Simulation summary

HSE06 gives cubic AlScF6 in Fm-3m a calculated energy gap of 9.22 eV.

HSE06 gives monoclinic C5H3ClCuN2O2 in Pc a calculated energy gap of 3.45 eV.

r2SCAN predicts that rhombohedral AcRa2SbO6 in R-3 has a calculated energy gap of 4.23 eV.

HSE06 predicts that La5MgIr3O16 in P-1 has a calculated energy gap of 1.19 eV.

HSE06 gives monoclinic InBaNa2F8 in P2/m a calculated energy gap of 2.65 eV.

r2SCAN+rVV10 gives trigonal Li2SeBr6 in P-31m a calculated energy gap of 2.48 eV.

HSE06 predicts that monoclinic W2TbLiO8 in P2/c (remark: 4f levels left out) has a calculated energy gap of 5.11 eV.

HSE06 gives monoclinic Zn2TeO5 in C2/c a calculated energy gap of 3.11 eV.

HSE06 predicts that tetragonal HgYbF4 in P4/mmm has a calculated energy gap of 0.00 eV.

HSE06 gives orthorhombic NbCsSe3 in Cmc2_1 a calculated energy gap of 0.51 eV.

HSE06 predicts that orthorhombic BiCaLi in Pnma has a calculated energy gap of 1.04 eV.

HSE06 gives Na2CeMgSe4 in P2/m a calculated energy gap of 1.85 eV.

HSE06 predicts that tetragonal PaKO2S in P4mm has a calculated energy gap of 3.65 eV.

r2SCAN+rVV10 gives tetragonal CaTeSe2 in P4/mmm a calculated energy gap of 0.00 eV.

HSE06 gives tetragonal MgCs3Br5 in I4/mcm a calculated energy gap of 5.17 eV.

HSE06 predicts that Ag2Cr2TiSe6 in P-31m has a calculated energy gap of 0.97 eV.

HSE06 gives FrK2TaTe4 in I-42m a calculated energy gap of 1.91 eV.

HSE06 predicts that Na2U3Se8 in C2/m has a calculated energy gap of 1.12 eV.

HSE06 predicts that monoclinic MnCe2Tl3Se6 in C2/m has a calculated energy gap of 0.00 eV.

HSE06 predicts that C2S7Cl6 in P-1 has a calculated energy gap of 3.88 eV.

r2SCAN gives hexagonal Ga2Co3Ho in P6/mmm (remark: 4f levels left out) a calculated energy gap of 0.00 eV.

r2SCAN predicts that monoclinic NbTi2 in P2_1/m has a calculated energy gap of 0.00 eV. Experimentally, NbTi2 (phase not stated) has a band gap of 0 eV (a metal, no gap).

r2SCAN+U gives Na5FeO4 in Pbca a calculated energy gap of 2.56 eV.

HSE06 predicts that rhombohedral PdAg6Br12 in R-3 has a calculated energy gap of 0.00 eV.

r2SCAN+rVV10 predicts that monoclinic Zr4PTe5 in C2/m has a calculated energy gap of 0.00 eV.

HSE06 gives BaTe2 in Pnma a calculated energy gap of 0.91 eV.

r2SCAN predicts that monoclinic Ti3Te in P2_1/m has a calculated energy gap of 0.00 eV.

HSE06 gives hexagonal CsSb4O6Cl in P6/mmm a calculated energy gap of 3.93 eV.

r2SCAN+rVV10 gives triclinic PdC10N2H8I2Cl2 in P-1 a calculated energy gap of 2.23 eV.

r2SCAN gives monoclinic Au4Pd3Mn2 in C2/m a calculated energy gap of 0.00 eV.

HSE06 gives cubic SnZnNi in F-43m a calculated energy gap of 0.00 eV.

HSE06 gives orthorhombic Ag6InO11N in Fmm2 a calculated energy gap of 0.00 eV.